Calculated properties

BeHg2Se3 (Cmc21) / optPBE-vdW / formation energy -0.34 eV per atom
Al4P2AsSb (R3m), +1.5% biaxial strain in the (0001) plane / r2SCAN meta-GGA / volume 23.7 Å³ per atom
MgScCuAg₃ (R3m, rhombohedral) / HSE06 hybrid DFT / theoretical band gap 0.00 eV
Zr₄SnC₂Se (P-6m2, hexagonal) / DFT (PBEsol) / volume 16.8 Å³ per atom
AuInSTe (I2₁2₁2₁, orthorhombic) / PBEsol+D3(BJ) (remark: doubtful: it relaxed to a cell whose proportions differ from the given one's by over 8%) / formation energy -0.13 eV per atom
MgCd2WO6 (R3) / r2SCAN+D3(BJ)-ATM / theoretical band gap 3.01 eV
LiBaOH (P4/nmm, tetragonal) / r2SCAN meta-GGA (remark: doubtful) / hole mass (harmonic mean over directions) 0.981 m_e
Au2HgTe2 (Pmmn) / r2SCAN meta-GGA (remark: doubtful) / density of states within about 0.2 eV of the Fermi level 0.403 states/eV per atom
Fr₂BaPbF₆ (R3, rhombohedral) / r2SCAN meta-GGA / highest zone-centre vibration of the computed cell 402.4 cm⁻¹ / energy of mixing from FrPbF3 and FrBaF3 in the R3c structure 4.052 meV/atom
HfPd (Cmcm, orthorhombic) / DFT (PBEsol) (remark: without LO-TO splitting) / highest zone-center phonon 180 cm⁻¹
BaPdCuGa (R3m, rhombohedral), under biaxial strain of +3% in the (0001) plane / r2SCAN meta-GGA / density of states within about 0.2 eV of the Fermi level 0.552 states/eV per atom / mean Fermi velocity 5.361 10⁵ m/s / energy relative to the unstrained cell 20.12 meV/atom / mean in-plane stress, positive in tension 4.441 GPa
Mg4AuCu (I422) / HSE06 hybrid DFT / density of states within about 0.2 eV of the Fermi level 0.312 states/eV per atom
Ti (P6/mmm), +0.75% uniaxial strain along [0001] / DFT (PBEsol) / theoretical band gap 0.00 eV; vs experiment: unstrained Ti (P63/mmc): band gap 0 eV (a metal, no gap)
BaSrTe₂ (R3m, rhombohedral) / GLLB-SC / hole mass (harmonic mean over directions) 0.456 m_e
gamma-TiCu (P4/nmm, tetragonal) / optB88-vdW / density of states within about 0.2 eV of the Fermi level 0.619 states/eV per atom / mean Fermi velocity 3.857 10⁵ m/s
Zn₃SSe₂ (P31m, trigonal) / vdW-DF-cx / volume 22.2 Å³ per atom
ScAl₅N₆ (P31m, trigonal) / DFT-LDA / theoretical smallest direct gap 3.741 eV
MgZnO₂ (P-4m2, tetragonal), -2% uniaxial strain parallel to [001] / r2SCAN meta-GGA / energy relative to the unstrained cell 0.803 meV/atom / uniaxial stress, positive in tension -1.137 GPa
KNO2 (C2) / DFT (PBEsol) / elastic Debye temperature 205.9 K
HfTa₂C₃ (Immm, orthorhombic) / SevenNet-0 (machine-learned potential) / lowest optical phonon at the zone centre (negative if imaginary) 75.16 cm⁻¹
Ti₂Se₃ (R-3c, rhombohedral), under biaxial strain of +1% in the (0001) plane / MACE-MPA-0 (machine-learned potential) (remark: without LO-TO splitting) / highest zone-center phonon 200 cm⁻¹
Fr₂ZnTe₂ (Ibam, orthorhombic) / DD-PBE0 / theoretical band gap 2.93 eV
Ga₂Al₂B₃P₇ (I-4m2, tetragonal) / r2SCAN+D3(BJ)-ATM / formation energy -0.33 eV per atom
InGa₃Sb₂As₂ (Amm2, orthorhombic) / HSE06 hybrid DFT / theoretical band gap 0.18 eV
NbTiSi (I4/mmm, tetragonal), cell parameters taken from ZrTiSi / r2SCAN meta-GGA (remark: without LO-TO splitting) / highest zone-center phonon 345 cm⁻¹
Ta6MoRh (Cmmm) / SevenNet-l3i5 (machine-learned potential) / formation energy -0.15 eV per atom
Ti₄Ta₄Se₃S (I4mm, tetragonal) / HSE06+D3(BJ) / volume 16.6 Å³ per atom
L12 Pt₃Ag (Pm-3m, cubic), (001) biaxial strain, ε_∥ = +2.4%, ε_⊥ = 0 / WC / theoretical band gap 0.00 eV
Pd2Au7 (P-31m) / EAM (force field) / shear modulus (Hill average) 31.96 GPa / Young's modulus (Hill average) 90.28 GPa / elastic constant C11 225.1 GPa / elastic constant C12 150.2 GPa / elastic constant C13 140.4 GPa / elastic constant C33 238.3 GPa
Mg₂Si₃GeO₁₀ (P-1, triclinic) / vdW-DF-cx (remark: doubtful: it includes the strain energy of another functional's geometry) / formation energy -2.69 eV per atom
LiRh₂NiC (P4/mmm, tetragonal) / rev-vdW-DF2 / density of states within about 0.2 eV of the Fermi level 0.848 states/eV per atom
NaLiCdO₂ (P3m1, trigonal) / vdW-DF-cx / volume 12.8 Å³ per atom